First-principles data

Y9C (P63/mmc) by r²SCAN -> theoretical density 4.42 g/cm^3, formation energy ΔEcp relative to the most competing phases 7 meV/atom, cohesive energy (E_coh) 4.59 eV atom⁻¹, Fermi-level density of states 0.61 per eV per atom
cubic LiFeCr4S8 (F-43m), start: HSE06 by spin-polarised G₀W₀@HSE06 (with r2SCAN+U's spin-orbit coupling added) -> G0W0(HSE06) quasiparticle gap including SOC 1.71 eV, exchange splitting of the conduction band minimum from G0W0 on top of HSE06 including spin-orbit coupling 1.24 eV, energy of the lowest unoccupied d state above the CBM (G0W0 on HSE06, with SOC) 0.00 eV